Ag5InAsO6 (space group P312), +1.5% biaxial strain in the (0001) plane, other dimensions held by DFT-PBEsol => N(E) within ~0.4 eV of E<sub>F</sub> 0.135 states/eV per atom, strain energy 4.860 meV/atom, average in-plane stress (σ<sub>xx</sub> + σ<sub>yy</sub>)/2 (tensile > 0) 4.094 GPa
orthorhombic VIr<sub>3</sub>O<sub>8</sub> (space group No. 65) by DFT-PBE => N(E) within ~0.4 eV of E<sub>F</sub> 0.469 states/eV per atom, spin polarization ratio near the Fermi energy 18.38 %
orthorhombic PdPtCoMn (space group No. 25), -1.5% [100] uniaxial strain by DFT-PBEsol => N(E) within ~0.4 eV of E<sub>F</sub> 1.030 states/eV per atom, highest spin magnetic moment among all atomic sites 3.535 Bohr magnetons
Hf8Al4CN3 (space group P-3m1), +4.5% biaxial strain in the (0001) plane by DFT-PBE => N(E) within ~0.4 eV of E<sub>F</sub> 0.331 states/eV per atom
hexagonal ReMoW<sub>2</sub>S<sub>8</sub> (space group No. 187), +3% [1-100]/[11-20] shear strain by rev-vdW-DF2 => N(E) within ~0.4 eV of E<sub>F</sub> 0.300 states/eV per atom, strain energy 3.666 meV/atom, shear component of the stress tensor 2.162 GPa
orthorhombic ordered Ta<sub>0.5</sub>Nb<sub>0.5</sub>P (space group No. 26) by rev-vdW-DF2 => N(E) within ~0.4 eV of E<sub>F</sub> 0.234 states/eV per atom
monoclinic ordered Ta<sub>0.25</sub>Nb<sub>0.75</sub>S<sub>2</sub> (space group No. 10) by DFT-r2SCAN => N(E) within ~0.4 eV of E<sub>F</sub> 0.544 states/eV per atom
MnFePtNi (space group Pmm2), -1.5% biaxial strain in the (001) plane by DFT-PBE => N(E) within ~0.4 eV of E<sub>F</sub> 0.957 states/eV per atom, highest spin magnetic moment among all atomic sites 3.487 Bohr magnetons, strain energy 5.617 meV/atom, average in-plane stress (σ<sub>xx</sub> + σ<sub>yy</sub>)/2 (tensile > 0) -4.469 GPa